r²SCAN+rVV10//rev-vdW-DF2 predicts that CH2OH(a) → CH2(a) + OH(a), Al3Sc(111), Al/Sc termination (remark: the same calculation in rev-vdW-DF2 missed its lab check) has an activation energy from the adsorbed reactant of 0.60 eV.
optB88-vdW//rev-vdW-DF2 gives the bond scission of adsorbed WHO2Cl that gives WO2Cl* and H* on tungsten (110) (remark: the same calculation in rev-vdW-DF2 missed its lab check) an activation energy from the adsorbed reactant of 0.06 eV.
RPBE//rev-vdW-DF2 predicts that the splitting of surface-bound NH into adsorbed hydrogen and nitrogen atoms on Ru(10-15) has an activation energy from the adsorbed reactant of 1.09 eV.
r²SCAN+rVV10//rev-vdW-DF2 gives the decomposition of adsorbed BHN(C(CH3)(NCH(CH3)2))(CH(CH3)2) to adsorbed BN(C(CH3)(NCH(CH3)2))(CH(CH3)2) and adsorbed H on Cu(111) (remark: the same calculation in rev-vdW-DF2 missed its lab check) an activation energy from the adsorbed reactant of 0.31 eV.
optB88-vdW//rev-vdW-DF2 predicts that the reaction CH2NH2* → CH2* + NH2* on Mo(110) (remark: the same calculation in rev-vdW-DF2 missed its lab check) has an activation energy from the adsorbed reactant of 0.80 eV.
rev-vdW-DF2 predicts that the reaction SiF3CH3* → SiF2CH3* + F* on Ni/Si-terminated NiSi(111) (remark: this method missed its lab check) has an activation energy from the adsorbed reactant of 0.84 eV and a TS energy vs. gas-phase reactant of 0.53 eV.
optB88-vdW//rev-vdW-DF2 gives COOH* ⟶ CO2* + H* at the Al-terminated (110) facet of γ-phase TiAl (remark: the same calculation in rev-vdW-DF2 missed its lab check) an activation energy from the adsorbed reactant of 0.62 eV.
r²SCAN+rVV10//rev-vdW-DF2 predicts that the reaction Al(CH3CH(CH2)CH3)(hfac)* → Al(hfac)* + CH3CH(CH2)CH3* on Al-terminated θ-CuAl2(001) (hfac: hexafluoroacetylacetonate) (remark: the same calculation in rev-vdW-DF2 missed its lab check) has an activation energy from the adsorbed reactant of 1.37 eV.
RPBE//rev-vdW-DF2 gives dissociation of adsorbed CHCHCH into CHCHC* and H* on Al-terminated RuAl(100) an activation energy from the adsorbed reactant of 1.70 eV.
RPBE//rev-vdW-DF2 predicts that the H-elimination step cyclo[C(CH2CH3)CH2CH2CH2CH2]* → cyclo[C(CH2CH3)CH2CH2CH2CH]* + H* on an Co(0001) slab has an activation energy from the adsorbed reactant of 0.46 eV.
RPBE//rev-vdW-DF2 predicts that the reaction Mo((CH3)3CN)2(N(CH3)2)2* → Mo((CH3)3CN)2(N(CH3)2)* + N(CH3)2* on Mo/N-terminated β-Mo2N(001) (remark: the program warned about an electronic state) has an activation energy from the adsorbed reactant of 0.58 eV and a TS energy vs. gas-phase reactant of -0.28 eV.
optB88-vdW//rev-vdW-DF2 gives the elementary step Ta(CH3)(NH2)Cl2* → Ta(CH3)(NH)Cl2* + H* on the N-terminated (10-11) surface of ε-phase TaN (remark: the same calculation in rev-vdW-DF2 missed its lab check) an activation energy from the adsorbed reactant of 1.05 eV.
rev-vdW-DF2 gives the bond scission of adsorbed CCHCHCCHO that gives CHCCHCHC* and O* on rhodium (211) (remark: this method missed its lab check) an activation energy from the adsorbed reactant of 0.82 eV.
rev-vdW-DF2 predicts that the elementary step Hf(CH3NCH2)* + * → Hf* + CH3NCH2* on HfN(100) (Hf/N termination) (remark: this method missed its lab check; the program warned about an electronic state) has an activation energy from the adsorbed reactant of 1.67 eV.
optB88-vdW//rev-vdW-DF2 predicts that the reaction cyclo[CH2CH2CHCHCH]* → CpH* + H* on Al-terminated Al3Ta(110) (remark: the same calculation in rev-vdW-DF2 missed its lab check) has an activation energy from the adsorbed reactant of 1.32 eV.
RPBE//rev-vdW-DF2 gives dissociation of adsorbed PH3 into PH2* and H* on Si-terminated NiSi2(111) an activation energy from the adsorbed reactant of 0.38 eV and a TS energy vs. gas-phase reactant of 0.43 eV.
rev-vdW-DF2 predicts that the reaction HCHO* → CH2* + O* on Si-terminated ZrSi2(021) (axes c < a < b) (remark: this method missed its lab check) has an activation energy from the adsorbed reactant of 0.63 eV and a TS energy vs. gas-phase reactant of -1.27 eV.
optB88-vdW//rev-vdW-DF2 gives the reaction Ni(cyclo[C(CHCH3)CHCHCHCH])(EtCp)* → Ni(EtCp)* + cyclo[C(CHCH3)CHCHCHCH]* on Ni-terminated δ-Ni2Si(100) (axes b < a < c) (remark: the same calculation in rev-vdW-DF2 missed its lab check; the saddle has no imaginary mode on a rigid slab; the barrier may be too low, as DFT didn't follow the whole path) an activation energy from the adsorbed reactant of 0.56 eV.
optB88-vdW//rev-vdW-DF2 gives the reaction Ti(CH2)* → Ti* + CH2* on Si-terminated C49-TiSi2(021) (axes a < c < b) (remark: the same calculation in rev-vdW-DF2 missed its lab check; the saddle has no imaginary mode on a rigid slab; an earlier saddle may be higher) an activation energy from the adsorbed reactant of 0.27 eV.
rev-vdW-DF2 gives the decomposition of chemisorbed or physisorbed AlH(CH3)2Cl to surface-bound Al(CH3)2Cl and H on Al/Ni-terminated NiAl(110) (remark: this method missed its lab check; the saddle is mainly another motion than the bond's breaking) an activation energy from the adsorbed reactant of 0.07 eV.
RPBE//rev-vdW-DF2 gives the reaction CH3CH2CH2* → CH3CH2CH* + H* on N/Ti-terminated TiN(100) an activation energy from the adsorbed reactant of 2.29 eV.
optB88-vdW//rev-vdW-DF2 predicts that dissociation of adsorbed AlBrCl2 into AlCl2* and Br* on Al-terminated Al3Ti(110) (remark: the same calculation in rev-vdW-DF2 missed its lab check) has an activation energy from the adsorbed reactant of 0.17 eV and a TS energy vs. gas-phase reactant of -1.93 eV.
rev-vdW-DF2 predicts that the reaction SiCl3F* → SiCl3* + F* on Si-terminated TaSi2(10-12) (remark: this method missed its lab check; the saddle is mainly another motion than the bond's breaking) has an activation energy from the adsorbed reactant of 0.64 eV and a TS energy vs. gas-phase reactant of 0.24 eV.
RPBE//rev-vdW-DF2 predicts that dissociation of adsorbed CH3CH(CH3)NCCH2 into CH3C(CH3)NCCH2* and H* on Si-terminated CoSi2(111) has an activation energy from the adsorbed reactant of 1.37 eV and a TS energy vs. gas-phase reactant of 0.19 eV.